Computed values

Q: What does G0W0@ωB97X-D3(BJ)//ωB97X-D3(BJ) give for gaseous ScBr2(NH2) (name: amidodibromoscandium) (remark: not checked against measurements)?
A: The IE of occupied level 7, numbered from the top with degenerate levels merged is 16.7 eV, the IE of occupied level 8, numbered from the top with degenerate levels merged is 23.1 eV and the IE of occupied level 9, numbered from the top with degenerate levels merged is 26.3 eV.

Task: estimate the G0W0@ωB97X-D3(BJ)//ωB97X-D3(BJ) result for gaseous MnCp(CO)(CNMe) (name: carbonyl(cyclopentadienyl)(methyl isocyanide)manganese) (remark: not checked against measurements; a ground state's spin is unsure).
Answer: IE of occupied level 7, numbered from the top with degenerate levels merged 8.8 eV, IE of occupied level 8, numbered from the top with degenerate levels merged 9.2 eV, IE of occupied level 9, numbered from the top with degenerate levels merged 12.6 eV, IE of occupied level 10, numbered from the top with degenerate levels merged 12.7 eV, IE of occupied level 11, numbered from the top with degenerate levels merged 13.0 eV and IE of occupied level 12, numbered from the top with degenerate levels merged 13.5 eV

Task: estimate the G0W0@ωB97X-D3(BJ)//ωB97X-D3(BJ) result for gaseous SiMe3(OCH2CF3) (name: trimethyl(2,2,2-trifluoroethoxy)silane).
Answer: IE of occupied level 7, numbered from the top with degenerate levels merged 14.5 eV, IE of occupied level 8, numbered from the top with degenerate levels merged 14.9 eV, IE of occupied level 9, numbered from the top with degenerate levels merged 15.2 eV, IE of occupied level 10, numbered from the top with degenerate levels merged 15.4 eV, IE of occupied level 11, numbered from the top with degenerate levels merged 15.4 eV and IE of occupied level 12, numbered from the top with degenerate levels merged 15.5 eV

Q: What does G0W0@ωB97X-D3(BJ)//ωB97X-D3(BJ) give for gaseous P(OEt) (name: ethoxophosphorus) (remark: not checked against measurements)?
A: The IE of occupied level 7, numbered from the top with degenerate levels merged is 14.0 eV, the IE of occupied level 8, numbered from the top with degenerate levels merged is 14.6 eV, the IE of occupied level 9, numbered from the top with degenerate levels merged is 14.9 eV, the IE of occupied level 10, numbered from the top with degenerate levels merged is 15.1 eV, the IE of occupied level 11, numbered from the top with degenerate levels merged is 15.6 eV and the IE of occupied level 12, numbered from the top with degenerate levels merged is 16.8 eV.